Calculated properties

SiHF* dissociation to SiH* and F* on Mo/Si-terminated t-MoSi2(110) by rev-vdW-DF2 (remark: this method missed its lab check) → forward activation barrier from the adsorbed reactant 0.82 eV
cubic diamond (C), interstitial Ti atom, in the energetically most favorable arrangement on its migration route by r²SCAN (remark: this method missed its lab check) → algebraically smallest eigenvalue of Pij, the elastic dipole tensor, in the 0 charge state (positive if the crystal expands) 21.5 eV, middle principal value of the elastic dipole tensor Pij at q = 0 (positive = expands the crystal) 21.5 eV, largest principal value of the elastic dipole tensor in charge state 0 (positive for lattice expansion) 133.1 eV
pristine Mo(110), reaction [C4H9S]* + Mo(NtBu)2(NMe2)2 → NMe2* + [C4H9S]Mo(NtBu)2(NMe2) (Mo(NtBu)2(NMe2)2 = bis(tert-butylimido)bis(dimethylamido)molybdenum) at a full inhibitor layer of butanethiol (bound by BuSH → C4H9S* + ½ H2; 5.9 per nm²), less one molecule per cell,, 1.54 nm² supercell, gas pressure 10 Pa by transition-state theory on r²SCAN+rVV10 (remark: not checked against measurements; an inhibitor lifts off the surface, over an unknown barrier; from a constrained structure, not a true saddle; its electronic state is in doubt; with estimated vibrations) → base-10 logarithm of the Arrhenius A factor for reaction from the adsorbed precursor state in s⁻¹ at 250 °C 9.5, log10 k_fwd (k_fwd in s⁻¹, adsorbed reactant) at 250 °C -49.6
RuAl(110) + 4.0 N/nm² (adsorbed on the bare surface), 1.00 nm² surface cell by r²SCAN+rVV10 (remark: from a provisional projection; r2SCAN+rVV10's magnetism here may be an artefact) → mean ICOHP of the intact Al–Ru back bonds before modification, for surface Al bonded to 1 N of the added atoms -1.89 eV, avg. ICOHP (Al–Ru back bonds, intact), after modification, surface Al bound to 1 added N -1.67 eV
aqueous cleavage of the Si-Si bond of Si(OSiH3)(SiH3)(OH)-SiH3 (a cluster model of silicon with oxygen) by HF, 3 additional explicit water molecules, 1 M etchant, associative mechanism by ωB97M-V/SMD//B3LYP-D4 (remark: this method missed its lab check) → ΔEel(separated reactants → reactant complex) -31.6 kJ mol⁻¹, ΔE_elec of TS1 (Si–F formation, 2 H transfers) vs. separated reactants -10.1 kJ mol⁻¹, electronic energy of the intermediate (IM, adduct) relative to the separated-reactant asymptote -17.2 kJ mol⁻¹, electronic energy of the second transition state relative to the separated reactants (Si-Si breaks and 3 H transfers) 13.5 kJ/mol, E_elec(PC) rel. to isolated reactants -165.0 kJ mol⁻¹
gaseous GaH2Cl, name: chlorodihydridogallium by ωB97M-V//ωB97X-D3(BJ) → energy of the optimised cation relative to the vertically ionised molecule -0.25 eV, ΔE_relax (anion, neutral geometry → anion geometry) -0.51 eV
orthorhombic YSi (Cmcm), yttrium-on-silicon-site plus silicon monovacancy pair by r²SCAN + transition-state theory with r²SCAN vibrations (remark: this method missed its lab check on diffusion in compounds; uses lower magnetic states in which it wasn't relaxed) → log₁₀ of the defect's own diffusivity parallel to c (cm²/s, not multiplied by defect concentration) at 300 °C -22.6
hydroxylated wz-ZnO(0001) with a bridging OH density of 5.6 nm⁻², after HCl adsorption to 0.9 nm⁻², 1.08 nm² surface cell by r²SCAN+rVV10 (remark: a rebuilt layer, which a real surface needn't reach; the polar slab has an unscreened field) → mean net atomic charge (Bader) of added Cl with 3 Zn neighbors -0.70 e, mean Cl-Zn bond distance for added Cl coordinated to 3 Zn 2.617 Å
the gas-phase abstraction Co(tmeda)Cl2 + H → Co(tmeda)Cl + HCl, tmeda: tetramethylethylenediamine by PBE0-D3(BJ)//ωB97X-D3(BJ) (remark: the same calculation in ωB97M-V missed its lab check on transition metals' reaction enthalpies) → reaction enthalpy ΔHr (298 K) -6.4 kJ mol⁻¹
substitutional Ba on the Pb site at the 180° domain wall lying in the (100) plane of tetragonal PbTiO3, strained to match SrTiO3 in a and b, defect carrying charge 0 at (0, 0, 0) in units of the non-polar parent's lattice vectors, sheet density of one defect per 65 Å² of wall by r²SCAN on r²SCAN+rVV10 geometries (remark: not checked against measurements) → trapping energy of the defect at the domain wall, positive if attractive 0.174 eV, defect energy offset between the two domains, magnitude 0.001 eV
one Sn atom on free-standing monolayer 1H-WS2 with one W vacancy by r²SCAN+rVV10 (remark: not checked against measurements; a trap on the path costs more to leave; leaving the opening costs more) → cross-layer diffusion barrier starting at the landing site 1.09 eV
initially bare α-quartz SiO2(0001), closed by siloxane bridges, after replacing 2.8 O per nm² by 2 Cl each, removal of one surface atom as SiCl4(g), 1.44 nm² cell by HSE06//r²SCAN+rVV10 (remark: not checked against measurements; a rebuilt layer, which a real surface needn't reach; an upper bound) → removal energy at the easiest site found, with any ligands taken from the surface 0.13 eV
monoclinic InGaZnO4 (P2/m), interstitial H atom adjacent to a Ga-site vacancy, Ga and Zn ordered in rows, charge -1, spin 1/2, about C1 symmetry, nucleus: O with 2 Ga at 1.89 to 2.18 Å and 2 Zn at 1.98 to 1.99 Å, 2.55 Å from the atom with the most spin by DD-PBE0 on HSE06 geometries (remark: this charge is never the stable one) → ¹⁷O hyperfine coupling (Axx + Ayy + Azz)/3 -24.0 MHz, anisotropic ¹⁷O hyperfine coupling constant b (A∥ = a + 2b) -15.5 MHz, Voronoi atomic spin population ρ 0.087 electrons
Si4O5N2 glass, one Xe atom, at the migration bottleneck of one glass model, inside a ring with 8 Si, 3 N and 5 O members, centred 1.74 Å from the nearest atom before gas insertion, tightest contact 2.68 Å from guest Xe to host O by r²SCAN on r²SCAN+rVV10 geometries (remark: not checked against measurements; a learned potential made the glass) → percolation barrier for permeation through the glass, measured from the free gas 3.18 eV, bottleneck energy of the easiest diffusion path through the glass, relative to the most stable site 2.36 eV
the gas-phase dissociative ionization e⁻ + GaBr2I → GaBrI + Br⁺ + 2 e⁻ by B2GP-PLYP-D3(BJ)//ωB97X-D3(BJ) (remark: not checked against measurements) → 0 K thermochemical threshold energy 15.12 eV
gaseous GeCl4(NH3)⁻, doublet, in loosely held pieces, anion of: amminetetrachlorogermanium by ωB97X-D3(BJ) → closest Ge-Cl distance 2.210 Å, Ge-N internuclear distance 3.418 Å
gaseous MoBr(CO)3⁺, triplet, cation of: bromotricarbonylmolybdenum by B2GP-PLYP-D3(BJ)//ωB97X-D3(BJ) → E_elec(S = 2) − E_elec(S = 1) 0.48 eV
gas-phase reaction CBr2 → CBr + Br by PBE0-D3(BJ) → d_reactant(C-Br), leaving ligand 1.875 Å, total Wiberg-Mayer bond index to the leaving ligand 1.36, relaxed force constant of the dissociating bond 243 N/m, QTAIM charge of the leaving ligand in the reactant 0.00 e, unrelaxed electronic dissociation energy 288 kJ mol⁻¹
shorted parallel-plate capacitor made of (0001)-oriented WZ Al0.67Sc0.33N and (111)-oriented, titanium-terminated TiN electrodes, 8 cation planes thick, ordered alloy with zigzag chains of the rarer cation, at +2% biaxial strain, rock-salt TiN strained to fit the film, abrupt single-domain model, at the interface that the polarization points away from by r²SCAN+rVV10 (remark: not checked against measurements) → areal density of contacts between nitrogen in the film and titanium in the electrode 24.3 per nm², shortest distance from a film nitrogen atom to an electrode titanium atom 2.22 Å, interatomic distance averaged over N(film)···Ti(electrode) contacts 2.32 Å, areal density of contacts between aluminum in the film and titanium in the electrode 13.9 per nm², shortest distance from a film aluminum atom to an electrode titanium atom 2.61 Å, interatomic distance averaged over Al(film)···Ti(electrode) contacts 2.84 Å
cubic Ni3InN (Pm-3m), after r2SCAN structural relaxation by HSE06 + Boltzmann transport with a constant mean free path (remark: not checked against measurements) → orbital magnetoresistance with the field perpendicular to the current (three-axis average, field × mean free path = 100 T nm) 0.86 %, orbital magnetoresistance with the field perpendicular to the current (three-axis average, field × mean free path = 1000 T nm) 54 %, orbital contribution to the longitudinal magnetoresistance at Bλ = 100 T nm, averaged over x, y and z 0.32 %, orbital contribution to the longitudinal magnetoresistance at Bλ = 1000 T nm, averaged over x, y and z 5.1 %
amorphous In-Ga-Zn oxide (In:Ga:Zn = 4:2:3), Ga atom (bonded to 5 O at 1.88 to 2.05 Å), defect-free, quenched sample 5 by r²SCAN (remark: such values missed their lab check; a learned potential made the glass) → C_Q(⁷¹Ga) 9.6 MHz, η (EFG) 0.68
β-Si3N4(0001) surface with 6.0 NH2 and 6.0 NH groups per nm², Hf atom (bonded to 4 Cl, and to N of the surface) of intact adsorbed HfCl4, surface coverage 0.67 nm⁻² by r²SCAN+rVV10 → d_min(Hf–Cl) 2.34 Å, longest Hf-Cl bond distance 2.36 Å, r(Hf_ads–N_surf) 2.34 Å, height above the topmost non-hydrogen atom of the adsorbate-free surface 2.3 Å
COH* dissociation to CO* + H* on Si-terminated RhSi(011), a MnP-type structure indexed with b < a < c by harmonic transition-state theory on r²SCAN+rVV10//rev-vdW-DF2 (remark: the same calculation in rev-vdW-DF2 missed its lab check on barriers) → log10 k_fwd (s⁻¹) at 200 °C 10.3, log10 k_fwd (s⁻¹) at 300 °C 10.8, log10 k_fwd (s⁻¹) at 400 °C 11.1, base-10 logarithm of the per-site reverse rate constant in s⁻¹ at 300 °C and unit coverages -2.9
bare Rh(111) surface, Ti atom (bonded to 4 Cl, and to Rh of the surface) of intact adsorbed TiCl4, surface coverage 1.01 nm⁻² by r²SCAN ΔSCF on r²SCAN+rVV10 geometries (remark: not checked against measurements; less sure for a transition metal in a compound) → Ti 2p3/2 CLS relative to Ti coordinated to 4 Cl in an isolated TiCl4 molecule, with the pre-adsorption surface work function added -4.91 eV, Ti 2p3/2 BE shift due to initial-state effects, relative to Ti with bonds to 4 Cl in TiCl4 vapor, with the adsorbate-free surface's WF added -1.36 eV, screening contribution to the Ti 2p3/2 binding energy shift with respect to Ti bound to 4 Cl in gaseous TiCl4, with the work function of the adsorbate-free surface added -3.55 eV